first intermediate in the aqueous cleavage of the Si-O bond of SiF3-OSi(OH)3 (a cluster model of SiO2) by two HF, 3 further explicit waters, etchant at 1 mol/L, its parts already together, associative path; at this point: adduct by B3LYP-D4/C-PCM -> interatomic distance r(Si-O) for the bond to the departing group 1.649 angstrom
I⁺ fragment ion production via e⁻ + SnHI3 → SnHI2 + I⁺ + 2e⁻ in the gas phase by CCSD(T)//ωB97X-D3(BJ) (remark: not checked against measurements) -> E_th (thermochemical, 0 K) 12.71 eV
*BH2Br → *BHBr + *H over Mo(321) by RPBE//rev-vdW-DF2 -> activation energy (E_a) relative to the adsorbed reactant state 0.48 eV, transition-state energy referenced to the vapour-phase reactant -1.53 eV
aqueous conversion of [Y(HPO4)(H2O)8]⁺ (capped square antiprismatic, singlet, ligand bound by 1 phosphoryl O, protonated at phosphoryl O) to [Y(HPO4)(H2O)6]⁺ (capped trigonal prismatic, singlet, ligand bound by 1 phosphoryl O, protonated at phosphoryl O), balanced by liquid water; ligand, in any protonation state: phosphate by PBE0-D3(BJ)/SMD//B3LYP-D4 with no outer waters (remark: not checked against measurements) -> standard Gibbs energy difference (products − reactants) at 25 °C -17.0 kJ mol⁻¹